{"compound": "tetragonal Hf4O5N2", "space_group": "I4cm", "method": "r2SCAN meta-GGA", "volume [Å³/atom]": 11.9}
{"compound": "orthorhombic TlAuS", "space_group": "Cmce", "system": "(101) face", "method": "r2SCAN meta-GGA", "surface energy [J/m2]": 0.16}